## W-site Bi in amorphous W64B20N16, arithmetic mean over sites
r²SCAN results
remark: not checked against measurements; a learned potential made the glass; some hops end in hardly any well; only 1 site gave a value; sites were chosen for an easy hop of the host's atom
vacancy exchange barrier with a neighboring W vacancy: 0.19 eV
vacancy-assisted diffusion activation energy measured from the W self-diffusion value (difference of migration barriers, less the binding to the vacancy): -2.02 eV

## W-site K in amorphous W36Si14N50, arithmetic mean over sites
PBEsol on r2SCAN geometries results
remark: not checked against measurements; a learned potential made the glass; the glass settled further at some sites; only 1 site gave a value; sites were chosen for an easy hop of the host's atom
vacancy exchange barrier with a neighboring W vacancy: 0.42 eV